## TiGeSi2N4O2 (space group P1)
HSEsol results
remark: doubtful: it includes the strain energy of another functional's geometry
energy of mixing from GeSiN2O and TiSiN2O in the Cc structure: 9.726 meV/atom